Formula & Space group & Method & Result \\
\hline
Hf2TiRu & P4/mmm & r2SCAN meta-GGA & ρ 11.50 g/cc; ⟨dNN⟩ 2.834 angstrom; cell parameter a 3.224 angstrom; lattice parameter c 7.030 angstrom; ⟨d⟩ from the Ti site to its 14 NNs 3.124 angstrom \\
NbCo₂Sb & Fm3̄m & r2SCAN meta-GGA & ρ 9.393 g/cc; ⟨dNN⟩ 2.673 angstrom; cell parameter a 6.172 angstrom; ⟨d⟩ from the Sb site to its 8 NNs 2.673 angstrom \\